Calculated properties

1. HfSi in Pnma, 0.2 at.% excess Hf: r2SCAN + dilute-defect thermodynamics (remark: this method missed its lab check on diffusion in compounds) Q_eff (Si vacancy, ∥ c, 300 °C), formation plus migration 3.79 eV, effective activation energy for diffusion along c via the Hf antisite-vacancy pair at 300 °C (formation + migration) 3.54 eV, effective activation energy of Si interstitial diffusion along the c axis at 300 °C (formation + migration) 8.57 eV
2. ScSi in Cmcm, 0.2 at.% excess Si: r2SCAN + dilute-defect thermodynamics (remark: this method missed its lab check on diffusion in compounds; a lower path may exist) total effective barrier to diffusion via V_Si in the a direction at 300 °C, formation and migration included 7.57 eV, total effective activation energy Q_a for diffusion parallel to the a axis by the Si antisite/vacancy defect pair at 300 °C, sum of formation and migration terms 2.13 eV, effective diffusion activation energy parallel to a at 300 °C, divacancy mechanism, including formation and migration terms 5.46 eV
3. niobium disilicide (NbSi2) in #180, Si-rich by 0.2 at.%: RPBE + dilute-defect thermodynamics (remark: the same calculation in r2SCAN missed its lab check on diffusion in compounds) Q_eff for basal-plane diffusion via Si vacancies at 300 °C, E_f + E_m 3.69 eV, E_a,eff(Si_i, basal, 300 °C), formation + migration 2.68 eV
4. dizirconium silicide (Zr2Si) in #140, Zr-rich by 0.2 at.%: PBEsol + dilute-defect thermodynamics (remark: the same calculation in r2SCAN missed its lab check on diffusion in compounds; a lower path may exist) Q_eff for basal-plane diffusion via Si vacancies at 300 °C, E_f + E_m 6.12 eV, E_a = E_f + E_m for diffusion in the ab plane mediated by Si antisite-vacancy pairs at 300 °C, effective value 11.84 eV, E_a = E_f + E_m for diffusion in the ab plane mediated by Zr antisite-vacancy pairs at 300 °C, effective value 5.08 eV, Q_2V,eff (⟂ c, 300 °C), E_f,2V + E_m,2V 6.13 eV, E_a,eff(Si_i, basal, 300 °C), formation + migration 7.31 eV, E_a,eff(Zr_i, basal, 300 °C), formation + migration 5.15 eV
5. ZrSi in Cmcm, 0.2 at.% excess Zr: PBEsol + dilute-defect thermodynamics (remark: the same calculation in r2SCAN missed its lab check on diffusion in compounds) total effective barrier to diffusion via V_Si in the a direction at 300 °C, formation and migration included 4.40 eV, total effective activation energy Q_a for diffusion parallel to the a axis by the Zr antisite/vacancy defect pair at 300 °C, sum of formation and migration terms 4.08 eV, effective diffusion activation energy parallel to a at 300 °C, divacancy mechanism, including formation and migration terms 6.18 eV, effective diffusion activation energy E_a at 300 °C, Si self-interstitial mechanism, a direction, sum of formation and migration energies 7.86 eV
6. palladium silicide (Pd2Si) in #189, Si-rich by 0.2 at.%: r2SCAN + dilute-defect thermodynamics (remark: this method missed its lab check on diffusion in compounds; a lower path may exist; the crystal distorts easily, so it may depend on the cell) Q_eff for basal-plane diffusion via Si vacancies at 300 °C, E_f + E_m 4.09 eV, E_a = E_f + E_m for diffusion in the ab plane mediated by Si antisite-vacancy pairs at 300 °C, effective value 2.28 eV, E_a,eff(Si_i, basal, 300 °C), formation + migration 3.22 eV
7. nickel monosilicide (NiSi) in #62, Si-rich by 0.2 at.%: RPBE + dilute-defect thermodynamics (remark: the same calculation in r2SCAN missed its lab check on diffusion in compounds) Q_eff (Si vacancy, ∥ c, 300 °C), formation plus migration 3.77 eV, effective activation energy of Ni interstitial diffusion along the c axis at 300 °C (formation + migration) 4.13 eV, effective activation energy of Si interstitial diffusion along the c axis at 300 °C (formation + migration) 2.54 eV
8. titanium monosilicide (TiSi) in #62, Si-rich by 0.2 at.%: r2SCAN + dilute-defect thermodynamics (remark: this method missed its lab check on diffusion in compounds) effective Arrhenius activation energy at 300 °C for vacancy-mechanism diffusion along [010] via V_Si, vacancy formation included 4.95 eV, effective Arrhenius activation energy at 300 °C for vacancy-mechanism diffusion along [010] via V_Ti, vacancy formation included 3.52 eV, effective diffusion activation energy parallel to b at 300 °C, divacancy mechanism, including formation and migration terms 5.15 eV, effective activation energy for diffusion via Si interstitials along the b axis at 300 °C (formation + migration) 4.09 eV
9. pentatitanium trisilicide (Ti5Si3) in #193, Ti-rich by 0.2 at.%: RPBE + dilute-defect thermodynamics (remark: the same calculation in r2SCAN missed its lab check on diffusion in compounds) Q_eff (Si vacancy, ∥ c, 300 °C), formation plus migration 3.16 eV, Q_eff (Ti vacancy, ∥ c, 300 °C), formation plus migration 4.56 eV, effective activation energy for diffusion along c via the Ti antisite-vacancy pair at 300 °C (formation + migration) 2.93 eV, total effective activation energy along c for diffusion by vacancy pairs (divacancies) at 300 °C, formation plus migration 4.68 eV, effective activation energy of Si interstitial diffusion along the c axis at 300 °C (formation + migration) 4.75 eV, effective activation energy of Ti interstitial diffusion along the c axis at 300 °C (formation + migration) 2.71 eV